formula	case	theory	remark	electron affinity [eV]
Sb	sheet	DFT-r2SCAN	-	3.56
SnSe	sheet, +2% biaxial strain in its plane	DFT-PBE	doubtful: the k-points may have missed a band edge, or a crossing of bands	3.45
ordered WSe0.5Te1.5	sheet, uniaxially strained in-plane by +3%, normal to a shortest lattice vector, remaining dimensions unchanged	DFT-PBE	doubtful	3.68
CoCl2	sheet, uniaxially strained by -0.75% along a shortest lattice vector	PW91	-	6.07
CdBr2	sheet	DFT-PBE	-	4.08
SnSe2	sheet	HSE06@PBE	-	5.11
ScAsSe2Te	sheet	DFT-r2SCAN	doubtful	4.31
GeS	sheet, in the GeSe lattice	DFT (LDA)	-	3.72